DFT results

[DFT (PBE)] Li2TaSbO6 in P4/m, No. 83: mass density = 5.927 g/cm^3, mean nearest-neighbor separation = 2.064 Å, unit-cell edge length a = 5.413 Å, length of lattice vector c = 3.945 Å, average Sb-site bond length (6 nearest neighbors) = 1.986 Å
[DFT (PBE)] β-CoGa: mass density = 8.930 g/cm^3, mean nearest-neighbor separation = 2.495 Å, unit-cell edge length a = 2.881 Å, average Ga-site bond length (8 nearest neighbors) = 2.495 Å [experimental value: a = 2.875 Å (B2)]
[DFT (PBEsol)] Ba2SbNbO6 in P4/mmm, No. 123: mass density = 6.535 g/cm^3, mean nearest-neighbor separation = 2.226 Å, unit-cell edge length a = 4.198 Å, length of lattice vector c = 8.440 Å, average Sb-site bond length (6 nearest neighbors) = 2.159 Å
[DFT-LDA] MnPd in Pm-3m, No. 221 (remark: not the ground state): mass density = 9.649 g/cm^3, mean nearest-neighbor separation = 2.622 Å, unit-cell edge length a = 3.028 Å, average Pd-site bond length (8 nearest neighbors) = 2.622 Å [experimental value: a = 3.16 Å (β, CsCl type, approximate)]
[DFT (PBE)] Nb3V3Mn2 in R3m, No. 160: mass density = 7.802 g/cm^3, mean nearest-neighbor separation = 2.603 Å, unit-cell edge length a = 4.331 Å, length of lattice vector c = 21.28 Å, average Mn-site bond length (14 nearest neighbors) = 2.831 Å
[DFT-LDA] SiSn in P6_3mc, No. 186: mass density = 4.620 g/cm^3, mean nearest-neighbor separation = 2.574 Å, unit-cell edge length a = 4.196 Å, length of lattice vector c = 6.920 Å, min. NN distance for Sn = 2.574 Å
[DFT (PBEsol)] Sr2SnNbO6 in P4/mmm, No. 123: mass density = 5.991 g/cm^3, mean nearest-neighbor separation = 2.186 Å, unit-cell edge length a = 4.052 Å, length of lattice vector c = 8.150 Å, average Sn-site bond length (6 nearest neighbors) = 2.043 Å
[rev-vdW-DF2] α-anhydrous magnesium chloride in R-3m, No. 166: mass density = 2.379 g/cm^3, mean nearest-neighbor separation = 2.506 Å, unit-cell edge length a = 3.631 Å, length of lattice vector c = 17.45 Å, average Mg-site bond length (6 nearest neighbors) = 2.506 Å [experimental value: density = 2.32 g/cm³ (rhombohedral), a = 3.632, c = 17.795 Å (chloromagnesite, 298 K, X-ray diffraction)]